Calculations on trigonal ordered Sn0.5Si0.5C in No. 156 (uniaxial [0001] strain of -1%) with PW91 yield an electron band mass of 0.40 m_e.